{"compound": "amorphous In-Ga-Zn oxide (In:Ga:Zn = 3:1:2)", "system": "O atom (bonded to 3 In; 2.93 Å from the defect) at an O vacancy (charge 0; the missing O was bonded to 3 In and 1 Zn; nearest metals Zn at 1.6 Å, In at 1.9 Å, In at 2.5 Å, In at 2.9 Å and In at 3.1 Å)", "method": "LAK on r2SCAN geometries", "remark": "such values missed their lab check; a learned potential made the glass; it may ionize in a larger cell", "quadrupole coupling C_Q of ¹⁷O [MHz]": 5.16}
{"compound": "InGaZnO4 quenched into the amorphous state at 270 K ps⁻¹", "system": "O atom (bonded to 2 In and 1 Ga; 3.10 Å from the defect) at an O vacancy (charge +2; the missing O was bonded to 1 In, 1 Ga and 2 Zn; nearest metals Zn at 1.6 Å, In at 2.3 Å, Zn at 2.3 Å, Ga at 2.7 Å and In at 3.4 Å)", "method": "HSE06 on r2SCAN geometries", "remark": "such values missed their lab check; a learned potential made the glass", "quadrupole coupling C_Q of ¹⁷O [MHz]": 4.79}
{"compound": "amorphous multicomponent oxide with In, Ga and Zn cations in a mole ratio of 4:1:1", "system": "O atom (bonded to 3 In and 1 Zn; 3.38 Å from the defect) (the higher in coupling of 2 such) at interstitial H (charge +1; as a hydroxyl; nearest metals In at 2.3 Å, In at 2.6 Å, Zn at 2.6 Å, In at 2.6 Å and In at 2.8 Å)", "method": "LAK on r2SCAN geometries", "remark": "such values missed their lab check; a learned potential made the glass", "quadrupole coupling C_Q of ¹⁷O [MHz]": -1.42}
{"compound": "amorphous In-Ga-Zn oxide (In:Ga:Zn = 2:1:2)", "system": "O atom (bonded to 1 Ga and 2 Zn at 1.82 to 1.95 Å), defect-free, quenched sample 2", "method": "r2SCAN meta-GGA", "remark": "such values missed their lab check; a learned potential made the glass", "quadrupole coupling C_Q of ¹⁷O [MHz]": 4.89, "field-gradient asymmetry η": 0.53}
{"compound": "amorphous multicomponent oxide with In, Ga and Zn cations in a mole ratio of 1:1:2", "system": "O atom (bonded to 1 In, 1 Ga and 1 Zn; 3.91 Å from the defect) at an O vacancy (charge 0; the missing O was bonded to 1 In, 1 Ga and 1 Zn; nearest metals Ga at 1.4 Å, In at 1.8 Å, Zn at 2.4 Å, Zn at 3.2 Å and Zn at 3.3 Å)", "method": "LAK on r2SCAN geometries", "remark": "such values missed their lab check; a learned potential made the glass", "quadrupole coupling C_Q of ¹⁷O [MHz]": 5.01}
{"compound": "amorphous multicomponent oxide with In, Ga and Zn cations in a mole ratio of 1:2:1", "system": "O atom (bonded to 1 In, 2 Ga and 1 Zn at 1.91 to 2.24 Å), defect-free quenched configuration #3", "method": "HSE06 on r2SCAN geometries", "remark": "such values missed their lab check; a learned potential made the glass", "quadrupole coupling C_Q of ¹⁷O [MHz]": -2.95}
{"compound": "amorphous In-Ga-Zn oxide (In:Ga:Zn = 2:1:1)", "system": "O atom (bonded to 2 In and 1 Ga; to 3 In and 1 Ga without the defect; 3.34 Å from the defect) at an O vacancy (charge 0; the missing O was bonded to 4 In; nearest metals In at 1.9 Å, In at 2.2 Å, In at 2.6 Å, In at 2.7 Å and Zn at 3.2 Å)", "method": "r2SCAN meta-GGA", "remark": "such values missed their lab check; a learned potential made the glass", "quadrupole coupling C_Q of ¹⁷O [MHz]": 5.70, "field-gradient asymmetry η": 0.54}
{"compound": "amorphous In-Ga-O with In:Ga = 1:1", "system": "O atom (neighbours In at 2.11 Å (which has 5 O), In at 2.14 Å (6 O), In at 2.19 Å (5 O), In at 2.55 Å (5 O); 3.18 Å from the defect) at an O vacancy holding one H (charge +1; as H on metal; the missing O was bonded to 3 In; nearest metals In at 2.0 Å, In at 2.2 Å, In at 2.5 Å, Ga at 3.4 Å and In at 3.4 Å)", "method": "HSE06 on r2SCAN geometries", "remark": "such values missed their lab check; a learned potential made the glass; the sign means little, as η is near 1", "quadrupole coupling C_Q of ¹⁷O [MHz]": -2.97, "field-gradient asymmetry η": 0.77}
{"compound": "In2O3 in the amorphous phase", "system": "O atom (bonded to 3 In at 2.09 to 2.11 Å), defect-free quenched configuration #1", "method": "HSE06 on r2SCAN geometries", "remark": "such values missed their lab check; a learned potential made the glass", "quadrupole coupling C_Q of ¹⁷O [MHz]": 6.06}
{"compound": "Ga2O3 in the amorphous phase", "system": "O atom (bonded to 3 Ga; 3.11 Å from the defect) at interstitial H (charge -1; as a hydroxyl; nearest metals Ga at 2.4 Å, Ga at 2.4 Å, Ga at 2.8 Å, Ga at 3.0 Å and Ga at 3.3 Å)", "method": "LAK on r2SCAN geometries", "remark": "such values missed their lab check; a learned potential made the glass; metals trap two of the electrons, and in HSE06 such forms are almost never as stable as charge +1; includes a lasting rearrangement of the glass", "quadrupole coupling C_Q of ¹⁷O [MHz]": 4.65}
{"compound": "amorphous In-Zn-O with In:Zn = 1:1", "system": "O atom (bonded to 2 In and 3 Zn; 3.18 Å from the defect) at an O vacancy holding one H (charge -1; as H on metal; the missing O was bonded to 2 In and 1 Zn; nearest metals In at 1.6 Å, In at 1.8 Å, Zn at 2.3 Å, In at 3.2 Å and In at 3.3 Å)", "method": "HSE06 on r2SCAN geometries", "remark": "such values missed their lab check; a learned potential made the glass; the structure isn't a minimum in HSE06; it may ionize in a larger cell; metals trap two of the electrons, and in HSE06 such forms are almost never as stable as charge +1", "quadrupole coupling C_Q of ¹⁷O [MHz]": -1.98}
{"compound": "amorphous multicomponent oxide with In, Ga and Zn cations in a mole ratio of 5:1:3", "system": "O atom (bonded to 3 In and 1 Zn; 2.95 Å from the defect) at interstitial H (charge -1; as a hydroxyl; nearest metals Zn at 2.4 Å, Zn at 2.4 Å, In at 2.7 Å, In at 2.7 Å and Ga at 2.7 Å)", "method": "r2SCAN meta-GGA", "remark": "such values missed their lab check; a learned potential made the glass; it may ionize in a larger cell; metals trap two of the electrons, and in HSE06 such forms are almost never as stable as charge +1; the sign means little, as η is near 1", "quadrupole coupling C_Q of ¹⁷O [MHz]": -1.29, "field-gradient asymmetry η": 0.98}
{"compound": "amorphous multicomponent oxide with In, Ga and Zn cations in a mole ratio of 10:1:1", "system": "O atom (bonded to 2 In and 2 Ga; 2.66 Å from the defect) at interstitial H (charge -1; as a hydroxyl; nearest metals In at 2.6 Å, Ga at 2.6 Å, Ga at 2.8 Å, In at 2.8 Å and In at 3.1 Å)", "method": "r2SCAN meta-GGA", "remark": "such values missed their lab check; a learned potential made the glass; it may ionize in a larger cell; metals trap two of the electrons, and in HSE06 such forms are almost never as stable as charge +1; includes a lasting rearrangement of the glass", "quadrupole coupling C_Q of ¹⁷O [MHz]": -1.52, "field-gradient asymmetry η": 0.48}
{"compound": "amorphous In-Ga-Zn oxide (In:Ga:Zn = 4:2:3)", "system": "O atom (bonded to 1 In and 3 Zn; 3.49 Å from the defect) at interstitial H (charge +1; as a hydroxyl; nearest metals Ga at 2.3 Å, Zn at 2.4 Å, Ga at 2.8 Å, In at 3.1 Å and Zn at 3.2 Å)", "method": "r2SCAN meta-GGA", "remark": "such values missed their lab check; a learned potential made the glass", "quadrupole coupling C_Q of ¹⁷O [MHz]": 2.68, "field-gradient asymmetry η": 0.81}
{"compound": "amorphous Ga-Zn-O with Ga:Zn = 2:1", "system": "O atom (bonded to 2 Ga and 1 Zn; 2.66 Å from the defect) at an O vacancy (charge +2; the missing O was bonded to 3 Ga; nearest metals Ga at 2.4 Å, Ga at 2.5 Å, Ga at 2.6 Å, Ga at 2.8 Å and Zn at 3.0 Å)", "method": "LAK on r2SCAN geometries", "remark": "such values missed their lab check; a learned potential made the glass; includes a lasting rearrangement of the glass; the sign means little, as η is near 1", "quadrupole coupling C_Q of ¹⁷O [MHz]": -5.11}
{"compound": "amorphous In-Ga-Zn oxide (In:Ga:Zn = 1:3:2)", "system": "O atom (bonded to 2 Ga and 1 Zn; 3.09 Å from the defect) at an O vacancy (charge 0; the missing O was bonded to 3 Ga; nearest metals Ga at 1.4 Å, Ga at 1.6 Å, Ga at 3.3 Å, Zn at 3.3 Å and Zn at 3.3 Å)", "method": "r2SCAN meta-GGA", "remark": "such values missed their lab check; a learned potential made the glass", "quadrupole coupling C_Q of ¹⁷O [MHz]": 4.55, "field-gradient asymmetry η": 0.53}
{"compound": "amorphous In-Ga-O with In:Ga = 3:1", "system": "O atom (bonded to 1 In and 2 Ga; 2.91 Å from the defect) at an O vacancy (charge +2; the missing O was bonded to 1 In and 2 Ga; nearest metals Ga at 2.1 Å, In at 2.3 Å, Ga at 2.8 Å, In at 3.4 Å and Ga at 3.4 Å)", "method": "LAK on r2SCAN geometries", "remark": "such values missed their lab check; a learned potential made the glass; includes a lasting rearrangement of the glass; the sign means little, as η is near 1", "quadrupole coupling C_Q of ¹⁷O [MHz]": -4.45}
{"compound": "amorphous In-Zn oxide (In:Zn = 1:3)", "system": "O atom (bonded to 1 In and 3 Zn; 3.96 Å from the defect) at an O vacancy holding two H (charge 0; as two H on metals; the missing O was bonded to 3 In and 1 Zn; nearest metals In at 2.1 Å, Zn at 2.1 Å, In at 2.2 Å, In at 2.6 Å and Zn at 2.9 Å)", "method": "LAK on r2SCAN geometries", "remark": "such values missed their lab check; a learned potential made the glass", "quadrupole coupling C_Q of ¹⁷O [MHz]": -2.31}
{"compound": "amorphous multicomponent oxide with In, Ga and Zn cations in a mole ratio of 5:1:6", "system": "O atom (bonded to 1 In and 3 Zn at 1.97 to 2.11 Å), defect-free quenched configuration #1", "method": "HSE06 on r2SCAN geometries", "remark": "such values missed their lab check; a learned potential made the glass", "quadrupole coupling C_Q of ¹⁷O [MHz]": 2.26}
{"compound": "amorphous In-Ga-Zn oxide (In:Ga:Zn = 3:2:1)", "system": "O atom (bonded to 2 In and 1 Ga; 3.89 Å from the defect) at an O vacancy holding one H (charge -1; as H on metal; the missing O was bonded to 3 In and 1 Ga; nearest metals Ga at 2.0 Å, In at 2.3 Å, In at 2.3 Å, In at 2.8 Å and Zn at 3.5 Å)", "method": "HSE06 on r2SCAN geometries", "remark": "such values missed their lab check; a learned potential made the glass; it may ionize in a larger cell; metals trap two of the electrons, and in HSE06 such forms are almost never as stable as charge +1; includes a lasting rearrangement of the glass", "quadrupole coupling C_Q of ¹⁷O [MHz]": 4.95}
{"compound": "amorphous multicomponent oxide with In, Ga and Zn cations in a mole ratio of 1:1:4", "system": "O atom (bonded to 1 Ga and 2 Zn; to 1 In, 1 Ga and 2 Zn without the defect; 2.67 Å from the defect) at an O vacancy holding one H (charge +1; as H on metal; the missing O was bonded to 1 In, 1 Ga and 1 Zn; nearest metals In at 1.8 Å, Zn at 2.5 Å, Ga at 2.6 Å, In at 3.2 Å and Zn at 3.4 Å)", "method": "HSE06 on r2SCAN geometries", "remark": "such values missed their lab check; a learned potential made the glass", "quadrupole coupling C_Q of ¹⁷O [MHz]": 5.24}
{"compound": "amorphous In-Ga oxide (In:Ga = 1:2)", "system": "O atom (bonded to 2 In and 1 Ga; 2.68 Å from the defect) at an O vacancy holding one H (charge +1; as H on metal; the missing O was bonded to 4 In; nearest metals In at 2.1 Å, In at 2.2 Å, In at 2.3 Å, Ga at 3.3 Å and In at 3.6 Å)", "method": "HSE06 on r2SCAN geometries", "remark": "such values missed their lab check; a learned potential made the glass", "quadrupole coupling C_Q of ¹⁷O [MHz]": 4.10}
{"compound": "amorphous In-Zn-O with In:Zn = 1:2", "system": "O atom (bonded to 1 In and 3 Zn; 3.28 Å from the defect) at an O vacancy (charge +2; the missing O was bonded to 2 In and 2 Zn; nearest metals In at 2.2 Å, Zn at 2.3 Å, Zn at 2.4 Å, In at 2.6 Å and Zn at 3.4 Å)", "method": "LAK on r2SCAN geometries", "remark": "such values missed their lab check; a learned potential made the glass; includes a lasting rearrangement of the glass", "quadrupole coupling C_Q of ¹⁷O [MHz]": -2.08}
{"compound": "amorphous In-Zn oxide (In:Zn = 2:1)", "system": "O atom (bonded to 4 In; 3.46 Å from the defect) at an O vacancy holding one H (charge +1; as H on metal; the missing O was bonded to 3 In; nearest metals In at 2.0 Å, In at 2.1 Å, In at 2.8 Å, In at 3.3 Å and In at 3.7 Å)", "method": "r2SCAN meta-GGA", "remark": "such values missed their lab check; a learned potential made the glass", "quadrupole coupling C_Q of ¹⁷O [MHz]": -2.13, "field-gradient asymmetry η": 0.39}